r²SCAN+rVV10 gives YBiTe3 in R3m, #160 (300 K) a frequency at which the normalised accumulated lattice thermal conductivity reaches 50% of 30 cm⁻¹ and a frequency at which the normalised accumulated lattice thermal conductivity reaches 90% of 69 cm⁻¹.
r2SCAN predicts that wurtzite AlP (300 K) has a frequency at which the normalised accumulated lattice thermal conductivity reaches 50% of 107 cm⁻¹ and a frequency at which the normalised accumulated lattice thermal conductivity reaches 90% of 200 cm⁻¹.
r²SCAN+U gives Ca2Mn3O8 in C2/m, #12 (300 K) a frequency at which the normalised accumulated lattice thermal conductivity reaches 50% of 91 cm⁻¹ and a frequency at which the normalised accumulated lattice thermal conductivity reaches 90% of 218 cm⁻¹.
r²SCAN+U gives BaV(SO4)2 in R-3, #148 (600 K) a frequency at which the normalised accumulated lattice thermal conductivity reaches 50% of 52 cm⁻¹ and a frequency at which the normalised accumulated lattice thermal conductivity reaches 90% of 169 cm⁻¹.